a-In–Ga–Zn–O with cation ratio In:Ga:Zn = 3:1:1, In atom (bonded to 4 O and 1 H; to 6 O without the defect; 2.04 Å from the defect) at an O vacancy holding one H (charge +1; as H on metal; the missing O was bonded to 4 In; nearest metals In at 2.1 Å, In at 2.3 Å, In at 2.3 Å, In at 2.5 Å and In at 3.1 Å) by r2SCAN meta-GGA (remark: such values missed their lab check, which had only other elements; a learned potential made the glass) => nuclear quadrupole interaction constant C_Q(¹¹⁵In) -159 MHz, quadrupolar asymmetry 0.84
amorphous In-Ga-Zn oxide (In:Ga:Zn = 2:1:3), In atom (bonded to 4 O; 3.70 Å from the defect) at an O vacancy holding one H (charge -1; as H on metal; the missing O was bonded to 3 In; nearest metals In at 2.1 Å, In at 2.6 Å, In at 2.6 Å, Ga at 2.6 Å and Ga at 3.1 Å) by r2SCAN meta-GGA (remark: such values missed their lab check, which had only other elements; a learned potential made the glass; the structure isn't a minimum in HSE06; it may ionize in a larger cell; metals trap two of the electrons, and in HSE06 such forms are almost never as stable as charge +1) => nuclear quadrupole interaction constant C_Q(¹¹⁵In) 84 MHz, quadrupolar asymmetry 0.59
a-In–Ga–Zn–O with cation ratio In:Ga:Zn = 3:2:1, In atom (bonded to 5 O; 3.80 Å from the defect) at an O vacancy holding one H (charge +1; as H on metal; the missing O was bonded to 1 In, 1 Ga and 2 Zn; nearest metals Ga at 1.9 Å, Zn at 2.3 Å, In at 2.5 Å, Zn at 2.6 Å and Ga at 3.2 Å) by r2SCAN meta-GGA (remark: such values missed their lab check, which had only other elements; a learned potential made the glass; includes a lasting rearrangement of the glass) => nuclear quadrupole interaction constant C_Q(¹¹⁵In) 170 MHz, quadrupolar asymmetry 0.77
amorphous InZnO_x (In/Zn = 1/1), In atom (with a share of the trapped electrons; neighbours O at 2.09, 2.10 and 2.18 Å; nearest metal In at 2.96 Å; 3.32 Å from the defect) at interstitial H (charge -1; as a hydroxyl; nearest metals Zn at 2.6 Å, Zn at 2.6 Å, In at 2.7 Å, In at 2.7 Å and Zn at 3.0 Å) by HSE06 on r2SCAN geometries (remark: such values missed their lab check, which had only other elements; a learned potential made the glass; it may ionize in a larger cell; metals trap two of the electrons, and in HSE06 such forms are almost never as stable as charge +1; includes a lasting rearrangement of the glass; the sign means little, as η is near 1) => nuclear quadrupole interaction constant C_Q(¹¹⁵In) 202 MHz, quadrupolar asymmetry 0.87